crystal	space group	system	theory	remark	result
CoSi2(111) (bare, Si-Co-Si termination)	-	Cl atom (in Cl2Ga; bonded to Ga) of reacted GaCl3 (split into Cl2Ga (on Co and Si) and Cl (on Co and Si)), coverage 0.91 × 10¹⁴ cm⁻²	PBEsol ΔSCF on r²SCAN+rVV10 geometries	its lab check passed, but had no case like this; other products may be lower	core-level Cl 2p3/2 binding energy (from the Fermi level, calibrated to one measured line) 198.69 eV
bare TiN(100)	-	surface Ti atom (bonded to 5 N and H, and to Si of the adsorbate; 0.1 Å below the adsorbate-free surface's top heavy atom) beside the adsorbed product of the step Si2H6 → SiH3* + SiH3*, coverage 0.86 per nm²	RPBE ΔSCF on r²SCAN+rVV10 geometries	its lab check passed, but had no case like this; the product may have lower forms	core-level Ti 2p3/2 binding-energy shift (relative to the substrate's own line) 0.08 eV
fluorinated monoclinic HfO2(001) (7.6 bridging F per nm²) after a further 5.7 replacements per nm² of O by 2 F	-	recoil ejection of F from the surface, one trajectory with 16.62 eV imparted along the outward normal to F lying 2.37 Å below the uppermost atom and held to the surface by 3 F-Hf bonds, 1.06 nm² surface cell at 0 K	r²SCAN molecular dynamics	-	gain in potential energy (at 4.18 fs) 0.73 eV; gain in potential energy (at 8.55 fs) 3.18 eV; gain in potential energy (at 12.65 fs) 5.81 eV; gain in potential energy (at 18.45 fs) 5.49 eV; gain in potential energy (at 25.92 fs) 6.12 eV; gain in potential energy (at 34.25 fs) 7.87 eV
amorphous InGaZnO4 with 6.9 OH per nm²	-	band of the Mo-O stretch of O bonded to Mo (the lower in wavenumber of 2 such; one mode per cell) at the reacting site after the step O-H* + O-MoO2Cl* → (O)2MoO2* + HCl (earlier: MoO2Cl2 binds at O-H and loses Cl as HCl), 1.2 nm² cell	rev-vdW-DF2	one small patch, and a learned potential made the glass; the product may have lower forms	mean length of the stretching bonds 1.742 Å
wurtzite ZnS with 41.7% Ca on the cation sublattice	-	relaxed lattice parameters and positions (zero stress), one Zn28Ca20S48 SQS, no configurational averaging	GGA-PBEsol	not checked against measurements	lattice constant a 4.145 Å; lattice constant c 6.101 Å
amorphous Ga-Zn oxide (Ga:Zn = 1:1)	-	13 non-hydroxyl O atoms (those within 4 Å of the defect) at interstitial H (charge +1; as a hydroxyl; nearest metals Ga at 2.4 Å, Zn at 2.4 Å, Ga at 2.7 Å, Ga at 2.7 Å and Zn at 2.9 Å)	r²SCAN	not checked against measurements; a learned potential made the glass; includes a lasting rearrangement of the glass; without the cell's charged background, about 0.2 eV higher per unit of positive charge	mean initial-state O 1s binding-energy shift (relative to the same atoms without the defect) 0.14 eV
clean (100) surface of silicon with buckled dimers in a p(2×2) arrangement	-	one impact of a neutral 25 eV C atom, incident perpendicular to a 0 K slab, targeted 0.1 Å from the uppermost Si atom, undeflected path passing 0.10 Å from a top Si atom and 1.82 Å from one 1.4 Å below the top, depths positive below and negative above the uppermost host atom	r²SCAN molecular dynamics	one trajectory, not a mean	gain in potential energy (at 22.1 fs) 0.86 eV; gain in potential energy (at 29.5 fs) 1.71 eV; gain in potential energy (at 70.1 fs) 10.55 eV; gain in potential energy (at 488.4 fs) 9.54 eV
BSG (Si30B8O72, B:Si = 4:15)	-	reaction B-O + HCl → B-Cl + H-O of one molecule with one B-O bond, one scissile bond (1.37 Å, chosen for a low TS), attacked B center bound to 3 O, leaving-group O to 1 B and 1 Si at 130° to the scissile bond	r²SCAN+rVV10	the glass is a bond-switching model; the attacked bond doesn't fully break	zero-point correction to the transition-state energy (relative to the free gas and the empty glass) 0.01 eV; zero-point correction to the reaction energy (from the free gas and the empty glass) 0.11 eV
amorphous gallium zinc oxide with an atomic Ga:Zn ratio of 5:1	-	O atom (bonded to 2 Ga and 1 Zn at 1.82 to 2.00 Å), defect-free, melt-quenched sample 7	HSE06 on r²SCAN geometries	such values missed their lab check; a learned potential made the glass	quadrupole coupling C_Q of ¹⁷O 5.91 MHz
interfacial Fe in Mo(110)/bcc Ta(110) matched in a coincidence cell	-	substitution at the most open Mo site, coverage one solute per 0.63 nm², 9:8 surface-cell coincidence, twist 19.5°, Ta strained 1.1%/1.1%	r²SCAN	not checked against measurements; an idealized interface, with no sites tried inside the Ta; an atom of the conductor has entered the other material	segregation energy from a substitutional site in bulk Mo (negative if bound) -0.47 eV
W-site Zr in amorphous W36Si14N50	-	mean of the per-site values	r²SCAN	not checked against measurements; a learned potential made the glass	substitution energy (against bulk Zr and bulk W) -2.45 eV
hydroxylated m-ZrO2(-111) slab with 4.5 bridge-bonded OH per nm² of surface	-	O atom (bonded to S) of intact adsorbed MeSO3H, coverage 0.75 × 10¹⁴ cm⁻²	HSE06 ΔSCF on r²SCAN+rVV10 geometries	not checked against measurements; at best metastable, as a reacted form is lower; a bond of the surface opens	core-level O 1s binding-energy shift (relative to O bonded to S in gaseous MeSO3H, 1.43 Å from its heavy neighbour) -1.49 eV
a single Ag adatom on Nb(100)	-	-	r²SCAN+rVV10	this method missed its lab check on barriers	hopping diffusion barrier in the easiest direction 0.532 eV
amorphous In-Zn oxide (In:Zn = 1:5)	-	Zn atom (neighbours O at 1.94, 1.95, 1.98 and 2.08 Å; nearest metal Zn at 2.69 Å), defect-free, quenched sample 3	r²SCAN ΔSCF	not checked against measurements; a learned potential made the glass	core-level Zn 2p binding-energy shift (relative to its element's mean in the defect-free film) 0.14 eV
NiAl	Pm-3m	in tension along [210], other stresses relaxed	r²SCAN	-	true tensile stress (at 15% tensile strain) 12.9 GPa; true tensile stress (at 17.5% tensile strain) 14.4 GPa; true tensile stress (at 20% tensile strain) 15.5 GPa; true tensile stress (at 22.5% tensile strain) 17.7 GPa; true tensile stress (at 25% tensile strain) 19.5 GPa; true tensile stress (at 27.5% tensile strain) 21.6 GPa
Ru-Al compound Ru2Al3	I4/mmm	vacancy-mediated Os diffusion, substitutional on the Ru site, paired with a Ru vacancy, chemical potentials limited by the elemental phases or spontaneous vacancy formation, competing compounds neglected	optB86b-vdW on r²SCAN geometries	the same calculation in r2SCAN missed its lab check; an upper bound; diffusion in real samples may be far faster	activation energy of diffusion with equilibrium vacancies (Ru-rich) 5.32 eV; activation energy of diffusion with equilibrium vacancies (Al-rich) 3.65 eV